According to optPBE-vdW, hexagonal Mn2Ge (P63/mmc, No. 194) has a magnetic moment of 1.32 μB per atom. According to HSE12, rhombohedral Co2NiPt2 (R3m, No. 160) (using the Co2NiAl2 cell parameters) has a magnetic moment of 1.28 μB per atom. According to r2SCAN+rVV10, Ir3WO8 (Immm) has a magnetic moment of 0.10 μB per atom. According to DFT (PBEsol), monoclinic NiVO4 (P2/c, No. 13) has a magnetic moment of 0.16 μB per atom.